DFT results

When a bilayer of boron phosphide on WSSe (Se-W-S from the bottom) in AbA Ab stacking (sites lettered from the bottom, anions in capitals, strained to a common lattice) is calculated with optB86b-vdW (remark: not checked against measurements; sensitive to the choice of valence shells), the total energy relative to AbA Bc stacking is 45.32 meV per unit cell and the interlayer distance between facing atomic planes is 3.605 Å.